Computed values

## ordered Al₀.₂₅Ga₀.₇₅P (space group P-43m)
MACE-MPA-0+D3(BJ) (machine-learned potential) results
ΔE_mix vs. F-43m AlP and F-43m GaP: 3.331 meV per atom

## ordered Al₀.₅Ga₀.₅P (space group P-4m2)
DFT (LDA) results
remark: doubtful: it includes the strain energy of another functional's geometry
ΔE_mix vs. F-43m AlP and F-43m GaP: 4.075 meV per atom